Calculated properties

Q: What does HISS give for Pt3Ag [P-6m2]?
A: The computed energy gap is 0.00 eV.

Q: What does DFT-PBEsol give for β-Y2Si2O7 (+2% (001) biaxial strain, out-of-plane dimension fixed)?
A: The lowest ω_opt(Γ) (< 0 if imaginary) is 110.8 1/cm, the direction-averaged optical dielectric constant is 3.278 and the long-wavelength index of refraction (isotropic average) is 1.811.
In experiments on unstrained Y2Si2O7 (phase not stated), the refractive index is 1.731 (at 589 nm, least principal value).

Q: What does PET-MAD-S 1.6 (machine-learned potential) give for CaPt2Zn3 [P6/mmm]?
A: The lowest ω_opt(Γ) (< 0 if imaginary) is 85.35 1/cm.

Q: What does r2SCAN+rVV10 give for Pb5SnS4Se2 [P-3m1] (-1.2% biaxial strain in the (11-20) plane)?
A: The total energy per atom referenced to zero strain is 2.683 meV per atom and the average in-plane normal stress (+ tensile, − compressive) is -1.358 GPa.